Simulation summary

Q: What does HSE06 give for gold ad-atom on a free-standing MoSi2N4 sheet one layer thick (remark: a charge is only barely stable)?
A: The stable charge state at midgap Fermi level is 0.00 e, the highest thermodynamically stable charge state is 1 e and the minimum stable charge state is -1 e.

Task: estimate the rev-vdW-DF2 result for C_S in free-standing monolayer 2H-MoS2 under 2% biaxial compressive strain.
Answer: stable charge state at midgap Fermi level 0.00 e

Q: What does HSE06 give for substitutional fluorine on the selenium sublattice of an unsupported 2H-WSe2 monolayer at 4% tensile biaxial strain?
A: The stable charge state at midgap Fermi level is 0.00 e, the highest thermodynamically stable charge state is 1 e and the minimum stable charge state is 0.00 e.

Task: estimate the rev-vdW-DF2 result for (CH)_Se defect in isolated 1L 1T-HfSe2.
Answer: stable charge state at midgap Fermi level -1 e

Q: What does r²SCAN+rVV10 give for a single-atom Al adsorbate on the Se face of unsupported Janus 2H WSSe monolayer?
A: The stable charge state at midgap Fermi level is 1 e.

Task: estimate the r²SCAN+rVV10 result for (CO)_Se defect in isolated 1L 1T-PtSe2.
Answer: stable charge state at midgap Fermi level 0.00 e